With r²SCAN+rVV10, we obtain for GaN (10-10) slab with every top Ga bonded to one OH and every top N to one H, plus 4.1 adsorbed HCl per nm² (in-plane supercell area: 0.99 nm2) (remark: a rebuilt layer, which a real surface needn't reach; from a provisional projection) a mean Cl-Ga ICOHP (added Cl bonded to 1 Ga) of -6.39 eV and a mean Cl-Ga bond order ICOBI (added Cl bonded to 1 Ga) of 0.81. With r2SCAN meta-GGA, we obtain for S substituting for Si at the coincidence interface of tetragonal MoSi2(110) with Ti-terminated TiN(111) (substituting on the most open Si site, one solute atom per 0.71 nm², matched at 4:9 surface cells, rotated by 0.1°, TiN strained by 0.9% and 0.6%) (remark: not checked against measurements; an idealized interface, with no sites tried inside the TiN) a segregation energy from a substitutional site in bulk MoSi2 (negative if bound) of -0.59 eV. With PBEsol on HSE06 geometries, we obtain for a Bi_Sn center in rutile SnO2 (charge 0, spin 1/2, about D2h symmetry, nucleus: Sn with 6 O at 2.04 to 2.08 Å, 3.78 Å from the atom with the most spin, mean of 4 alike) a net spin on the atom (in its Voronoi cell) of 0.005 electrons. With r²SCAN+rVV10, we obtain for the ligand transfer F* + AlCl(CH3)2 → CH3* + AlFCl(CH3), which hands CH3 to a top Sc atom (originally bonded to 5 F; already with 2 CH3 in place of as many F) on ScF3(100) at its fivefold site (1.62 nm² cell) (remark: this method missed its lab check on barriers; a lower path may exist) an activation barrier (from the adsorbed state) of 2.70 eV and a transition-state energy (relative to the separated reactants) of 0.22 eV. Calculations on an O atom (neighbours Zn at 1.95 Å (which has 4 O), Zn at 1.98 Å (4 O), In at 2.13 Å (5 O), In at 2.28 Å (5 O); 2.48 Å from the defect) at an O vacancy (charge 0; the missing O was bonded to 2 In and 2 Zn; nearest metals Zn at 1.7 Å, In at 1.9 Å, In at 2.3 Å, Zn at 2.3 Å and Zn at 2.9 Å) in indium zinc oxide (amorphous, 1 In per 5 Zn) with r2SCAN meta-GGA (remark: not checked against measurements; a learned potential made the glass; it may ionize in a larger cell; with the core hole its sign may differ) yield an initial-state O 1s binding-energy shift (relative to its element's mean in the defect-free film) of 0.39 eV and an initial-state O 1s binding-energy shift (relative to the same atom without the defect) of 0.59 eV. Calculations on the band of the symmetric N-H stretch of NH2 bonded to Si (2 modes per cell) at the reacting site after the step N-H* + HfCl4 → N-HfCl3* + HCl on β-Si3N4(10-10) (NH2: 4.5 nm⁻², NH: 4.5 nm⁻²) (slab model with a cell area of 1.3 nm²) with r²SCAN+rVV10 (remark: such values missed their lab check in r2SCAN+rVV10; the product may have lower forms) yield a harmonic wavenumber (intensity-weighted mean) of 3517 cm-1, an anharmonic wavenumber (Morse estimate) of 3359 cm-1 and a harmonic wavenumber with D in place of H of 2543 cm-1. Calculations on the band of the Si-O stretch of O bonded to Hf and Si (one mode per cell) at the reacting site after the step O-H* + SiMe3Cl → O-SiMe3* + HCl on hydroxylated m-HfO2(-111) surface (OH coverage: 2.3 nm⁻² terminal, 2.3 nm⁻² bridging) (slab model with a cell area of 1.3 nm²) with r²SCAN+rVV10 (remark: the product may have lower forms) yield a mean length of the stretching bonds of 1.636 Å, a Cartesian force constant between the bond's two atoms (along the bond) of 24.1 eV/Å² and a share of the named motion in the band of 58 %. Calculations on an O atom (bonded to 1 Ga and 2 Zn; to 1 Ga and 3 Zn without the defect; 3.34 Å from the defect) at an O vacancy (charge +2; the missing O was bonded to 1 In and 2 Ga; nearest metals Ga at 2.4 Å, In at 2.5 Å, Ga at 3.4 Å, In at 3.4 Å and Ga at 3.4 Å) in amorphous In-Ga-Zn oxide (In:Ga:Zn = 2:3:1) with r2SCAN meta-GGA (remark: not checked against measurements; a learned potential made the glass; includes a lasting rearrangement of the glass; without the cell's charged background, about 0.2 eV higher per unit of positive charge; with the core hole its sign may differ) yield an initial-state O 1s binding-energy shift (relative to its element's mean in the defect-free film) of -0.11 eV and an initial-state O 1s binding-energy shift (relative to the same atom without the defect) of -0.47 eV. With HSE06 hybrid DFT, we obtain for interstitial Pt in monoclinic As2Se3 (P21/c) a distance from the Pt atom to its nearest neighbour, Se (charge +2) of 2.45 Å, a distance from the Pt atom to its nearest neighbour, Se (charge 0) of 2.38 Å and a distance from the Pt atom to its nearest neighbour, As (charge -2) of 2.40 Å. Calculations on an In atom (bonded to 6 O at 2.12 to 2.25 Å) (the lower in coupling of 2 such) in amorphous In-Ga-Zn-O (In:Ga:Zn = 3:1:1) (pristine structure from quench run 7) with r2SCAN meta-GGA (remark: such values missed their lab check, which had only other elements; a learned potential made the glass) yield a quadrupole coupling C_Q of ¹¹⁵In of -157 MHz and a field-gradient asymmetry η of 0.32. With r²SCAN+rVV10, we obtain for C2H6 on Si(100)-(2×1) where every dimer carries one NH2 on one atom and one H on the other, the NH2 always on the same side of the row (non-dissociative adsorption, θ = 0.85 nm⁻²) (remark: not checked against measurements) an adsorption energy (negative if bound) of -0.22 eV. Calculations on an O atom (bonded to 3 Ga; 3.88 Å from the defect) at interstitial H (charge +1; as a hydroxyl; nearest metals Ga at 2.3 Å, Ga at 2.4 Å, Ga at 2.7 Å, Ga at 2.7 Å and Ga at 3.0 Å) in Ga2O3 in the amorphous phase with r2SCAN meta-GGA (remark: not checked against measurements; a learned potential made the glass; without the cell's charged background, about 0.2 eV higher per unit of positive charge; with the core hole its sign may differ) yield an initial-state O 1s binding-energy shift (relative to its element's mean in the defect-free film) of 0.65 eV and an initial-state O 1s binding-energy shift (relative to the same atom without the defect) of 0.26 eV. With r²SCAN on HSE06 geometries, we obtain for an Os_Al center in AlN (charge +2, spin 1/2, about Cs symmetry, nucleus: Al with 4 N at 1.87 to 1.95 Å, 3.25 Å from the atom with the most spin, mean of 2 alike) (remark: the isotropic part lacks core polarization) an isotropic ²⁷Al hyperfine coupling a of 7.26 MHz and an axial ²⁷Al hyperfine coupling b (A∥ = a + 2b) of 1.98 MHz. Calculations on gas-phase ligand exchange between WBr5 and SiH2Cl2 to form WHBr4 and SiHBrCl2 with ωB97X-D3(BJ) yield an activation entropy at 298 K and 1 bar (from separated reactants, doublet path) of -188.5 J/(mol K) and a zero-point contribution to the activation enthalpy (from separated reactants, doublet path) of 3.3 kJ/mol. With HSE06 hybrid DFT, we obtain for Sn on Si's site next to interstitial Cu in α-quartz SiO2 (P3221) (charge 0, spin 1/2, about C1 symmetry, nucleus: O with 1 Si at 1.61 Å, 1 Cu at 1.97 Å and 1 Sn at 2.10 Å, 2.1 Å from the atom with the most spin) (remark: this charge is never the stable one; the sign means little, as η is near 1) a quadrupole coupling eQVzz/h of ¹⁷O of -4.19 MHz and a field-gradient asymmetry η of 0.96. Calculations on Mn on Si's site in 3C-SiC (F-43m) (3C polytype, charge -1, spin 2, about Cs symmetry, nucleus: Mn with 4 C at 2.01 to 2.02 Å, part of the defect and with the most spin) with r²SCAN on HSE06 geometries (remark: not checked against measurements) yield a quadrupole coupling eQVzz/h of ⁵⁵Mn of 25.7 MHz.